r2SCAN run on CuMg₂P₂N₅ (Cmc2₁) finished: calculated density = 3.74 g cm⁻³, E_coh per atom = 4.59 eV/atom
r2SCAN run on Cr₂VMo₂O₁₂ (Pbcn) finished: calculated density = 3.44 g cm⁻³, energy relative to competing phases = 37 meV per atom, E_coh per atom = 5.56 eV/atom, total density of states (TDOS) at EF = 0.17 per eV per atom
r2SCAN run on Na₂Mo₃O₁₀ (C2/c) finished: calculated density = 3.82 g cm⁻³, energy relative to competing phases = 28 meV per atom, E_coh per atom = 5.30 eV/atom
r2SCAN run on Ti₅Al₄Si (P4/m) finished: calculated density = 3.99 g cm⁻³, energy relative to competing phases = 68 meV per atom, E_coh per atom = 4.72 eV/atom, total density of states (TDOS) at EF = 0.71 per eV per atom
r2SCAN+rVV10 run on Nd3Cu3Sb4 (I-43d) finished: calculated density = 8.08 g cm⁻³, energy relative to competing phases = -10 meV per atom
r2SCAN run on Ba₃Ta₄O₁₂ (P4/mmm) finished: calculated density = 8.32 g cm⁻³, energy relative to competing phases = 42 meV per atom, E_coh per atom = 6.98 eV/atom, total density of states (TDOS) at EF = 0.17 per eV per atom
r2SCAN run on Al₈Mo₁₁ReN₂₄ (Amm2) finished: calculated density = 7.01 g cm⁻³, energy relative to competing phases = 18 meV per atom, E_coh per atom = 5.77 eV/atom, total density of states (TDOS) at EF = 0.10 per eV per atom
r2SCAN run on W₃Al (P4/nmm) finished: calculated density = 15.43 g cm⁻³, energy relative to competing phases = 39 meV per atom, E_coh per atom = 6.92 eV/atom, total density of states (TDOS) at EF = 0.52 per eV per atom